DFT results

We ran HSE06 on Ti3Ag (100) [P4/nmm] (slab thickness = 7.2 Å) (remark: doubtful: the cells may differ in a second way, such as a distortion that only some of them made, so their differences needn't come from the stated change) and found that its work function Φ is 3.46 eV.
When Mg2FeGa3 (10-10) [P63/mmc] (slab thickness = 4.5 Å) is calculated with PBEsol, the work function Φ is 3.87 eV.
When Ti2VC3 (100) [I4/mmm] (slab thickness = 7.5 Å) is calculated with r2SCAN, the work function Φ is 4.02 eV.
Experimentally, TaB2 (P6/mmm) has a work function of 4.09 eV (298 K). We ran v2-sregTM on hexagonal tantalum diboride (10-11) (slab thickness = 16.6 Å) and found that its work function Φ is 4.46 eV.
When Hf2Ni3CuAl2 (11-20) [P3m1] (slab thickness = 6.1 Å) is calculated with LDA, the work function Φ is 4.39 eV.
When a (100) film of WAgCu (about 11 Å thick, with Ru for the outermost Ag) is calculated with BEEF-vdW, the work function Φ is 4.84 eV.
When Hf2RuRh (110) [P4/mmm] (slab thickness = 9.1 Å) is calculated with r2SCAN, the work function Φ is 4.27 eV.
When Sc2Ag2Al (110) [Cmmm] (slab thickness = 8.4 Å) is calculated with LDA, the work function Φ is 3.45 eV.
We ran rev-vdW-DF2 on a (101) slab of SrNi4Sn2 (~8 Å thick, outermost Ni replaced by Pt) and found that its work function Φ is 4.11 eV.
When the (10-10) surface of Ru3Ir2Co [P-3m1] (4.6 Å film) is calculated with LDA, the work function Φ is 4.81 eV.
We ran OFR2 on the (010) surface of LaYCo2 [Amm2] (10.0 Å film) and found that its work function Φ is 3.11 eV.
We ran BEEF-vdW on Sc3CoZn2 (110) [P4/mmm] (slab thickness = 4.5 Å) and found that its work function Φ is 3.64 eV.
We ran r2SCAN on the (100) surface of Pd3Au [I4/mmm] (7.9 Å film) and found that its work function Φ is 5.19 eV.
We ran HSE06 on the (001) surface of Hf2CN [I41/amd] (9.1 Å film) (remark: doubtful) and found that its work function Φ is 2.73 eV.
When CaTcF6 (110) [Fm-3m] (slab thickness = 8.8 Å) is calculated with LDA, the work function Φ is 4.92 eV.
We ran LDA on the (010) surface of Zr2TiIr2In3 [Amm2] (19.3 Å film) and found that its work function Φ is 3.70 eV.
When HfIrGe (100) [Pnma] (slab thickness = 12.9 Å) is calculated with r2SCAN+D3(BJ)+SOC, the work function Φ is 3.23 eV.
When TiW2AgAl5 (010) [Fmm2] (slab thickness = 13.5 Å) is calculated with SG4, the work function Φ is 4.41 eV.
We ran LDA on Mg4ScZn5 (110) [P4/mmm] (slab thickness = 9.2 Å) (remark: doubtful: the cells may differ in a second way, such as a distortion that only some of them made, so their differences needn't come from the stated change) and found that its work function Φ is 3.93 eV.
We ran PBEsol on MgYSc (100) [P4/nmm] (slab thickness = 6.7 Å) and found that its work function Φ is 3.24 eV.
We ran r2SCAN+SOC on TiNb2Si2 (100) [P4/mbm] (slab thickness = 10.0 Å) and found that its work function Φ is 4.03 eV.
We ran r2SCAN on a (110) film of Sc4PdIn3 (about 9 Å thick (on the ordered crystal's own axes), with Tl for the outermost In) and found that its work function Φ is 3.73 eV.
When TiRh5Ga4 (101) [P4/mmm] (slab thickness = 11.5 Å) is calculated with PBEsol, the work function Φ is 4.31 eV.
We ran LDA on AuCu3-type YSn3 (111) [Pm-3m] (slab thickness = 10.7 Å) and found that its work function Φ is 4.21 eV.